fluorine-terminated silicon (100) in the 2×1 reconstruction (one F at each end of every dimer), one impact of a neutral 25 eV Ar atom, incident along the normal, aimed at a point 0.1 Å from the highest atom, which is F, on a line that passes 0.11 Å from F 1.5 Å above the top and 0.60 Å from Si at the top, slab at 0 K by r2SCAN (remark: not checked against measurements; one trajectory, not a mean) => net impact-induced energy change after slab relaxation, counting departed species at rest and taking the unimpacted slab plus free projectile as zero 3.11 eV